First-principles data

| compound | system | theory | remark | r(H–F) of the bond to the substrate prior to the kick [angstrom] | net atomic charge from Bader analysis of the H atom about to be kicked [e] | average QTAIM charge of the F atoms directly bonded to it before the impulse [e] |
|---|---|---|---|---|---|---|
| rearranged form of amorphous HfO2 with F, then modified (added HF: 5.0 per nm²) | recoil ejection of H from the surface, kick along the outward normal to the H atom, which has 1 H-F bond to the surface and lies 2.36 Å below the highest atom, 1.19 nm² cell at 0 K | r²SCAN | a learned potential made the glass | 1.03 | 0.79 | -0.83 |